formula	symmetry	case	theory	result
Y6Al2O	No. 225	-	MACE-MPA-0 (machine-learned potential)	bulk modulus 61 GPa
Sc4SbS2	No. 63	-4.5% equibiaxial strain in (001)	HSE	calculated band gap 0.00 eV
C18H10Cl2O2S2	P-1	at 2 GPa	HSE06+D3	longest distance from O to its first shell of neighbours 1.224 Å; change in volume -11.58 %
Ru2CoAl2	No. 139	-	TASK	calculated band gap 0.00 eV